DFT results

An O atom (bonded to 1 In, 1 Ga and 1 Zn at 1.82 to 2.09 Å) in amorphous multicomponent oxide with In, Ga and Zn cations in a mole ratio of 1:3:2 (melt-quench model no. 2, without defects) was studied in HSE06 on r2SCAN geometries (remark: such values missed their lab check; a learned potential made the glass), where its ¹⁷O NMR quadrupolar coupling parameter C_Q equals 5.53 MHz. Within LAK on r2SCAN geometries, an O atom (bonded to 3 Zn; 3.77 Å from the defect) at interstitial H (charge -1; as a hydroxyl; nearest metals Zn at 2.5 Å, Zn at 2.5 Å, In at 2.5 Å, Zn at 2.6 Å and Zn at 2.8 Å) in non-crystalline In-Zn oxide of metal composition In:Zn = 1:2 (remark: such values missed their lab check; a learned potential made the glass; metals trap two of the electrons, and in HSE06 such forms are almost never as stable as charge +1; the sign means little, as η is near 1) is found to have a ¹⁷O NMR quadrupolar coupling parameter C_Q of 2.90 MHz. Within HSE06 on r2SCAN geometries, an O atom (bonded to 1 Ga and 2 Zn at 1.84 to 1.93 Å) in a-InGaZnO₄ at a low density of 5.53 g/cm³ (melt-quench model no. 5, without defects) (remark: such values missed their lab check; a learned potential made the glass) is found to have a ¹⁷O NMR quadrupolar coupling parameter C_Q of 5.59 MHz. An O atom (bonded to 2 In and 1 Ga; to 2 In, 1 Ga and 1 Zn without the defect; 3.91 Å from the defect) at interstitial H (charge +1; as a hydroxyl; nearest metals Ga at 2.3 Å, In at 2.4 Å, Ga at 2.5 Å, Ga at 2.8 Å and In at 3.0 Å) in amorphous In-Ga-Zn oxide (In:Ga:Zn = 2:1:1) was studied in r²SCAN (remark: such values missed their lab check; a learned potential made the glass), where its ¹⁷O NMR quadrupolar coupling parameter C_Q equals 5.27 MHz and its electric field gradient asymmetry parameter equals 0.42. Within HSE06 on r2SCAN geometries, an O atom (bonded to 3 In and 1 Ga; 2.41 Å from the defect) at interstitial H (charge -1; as H on metal; nearest metals In at 1.8 Å, In at 2.2 Å, Ga at 2.3 Å, In at 2.6 Å and Ga at 3.5 Å) in non-crystalline In-Ga oxide of metal composition In:Ga = 2:1 (remark: such values missed their lab check; a learned potential made the glass; usually not the lowest form at this charge) is found to have a ¹⁷O NMR quadrupolar coupling parameter C_Q of 1.64 MHz. An O atom (bonded to 2 In and 2 Zn at 1.98 to 2.29 Å) in non-crystalline In-Zn oxide of metal composition In:Zn = 1:3 (melt-quench model no. 1, without defects) was studied in LAK on r2SCAN geometries (remark: such values missed their lab check; a learned potential made the glass), where its ¹⁷O NMR quadrupolar coupling parameter C_Q equals 3.02 MHz. Within r²SCAN, an O atom (bonded to 2 In and 2 Zn; 3.79 Å from the defect) at interstitial H (charge -1; as a hydroxyl; nearest metals Zn at 2.4 Å, Zn at 2.4 Å, Zn at 2.5 Å, Ga at 2.8 Å and In at 3.0 Å) in amorphous multicomponent oxide with In, Ga and Zn cations in a mole ratio of 1:1:2 (remark: such values missed their lab check; a learned potential made the glass; it may ionize in a larger cell; metals trap two of the electrons, and in HSE06 such forms are almost never as stable as charge +1) is found to have a ¹⁷O NMR quadrupolar coupling parameter C_Q of -1.94 MHz and an electric field gradient asymmetry parameter of 0.59. Within r²SCAN, an O atom (bonded to 3 In and 1 Zn; 3.46 Å from the defect) at interstitial H (charge -1; as a hydroxyl; nearest metals Zn at 2.6 Å, In at 2.7 Å, In at 2.8 Å, In at 3.0 Å and Ga at 3.2 Å) in amorphous multicomponent oxide with In, Ga and Zn cations in a mole ratio of 2:2:1 (remark: such values missed their lab check; a learned potential made the glass; metals trap two of the electrons, and in HSE06 such forms are almost never as stable as charge +1; includes a lasting rearrangement of the glass) is found to have a ¹⁷O NMR quadrupolar coupling parameter C_Q of -3.61 MHz and an electric field gradient asymmetry parameter of 0.14.